Simulation summary

Formula	System	Functional	Remark	Reaction energy per additional molecule as coverage goes from 4.55 to 5.21 nm⁻² (negative if favourable) [eV]
bare Cu(111)	ordered monolayer of the phosphonic acid C12H27O3P (R-PO(OH)2 → RPO3* + H2, R = dodecyl)	r2SCAN+rVV10 on rev-vdW-DF2 geometries	not checked against measurements; a small difference, which magnifies errors; at one density or more, includes a rearrangement of the surface; at one density or more, without spin, though the layer may be magnetic	1.4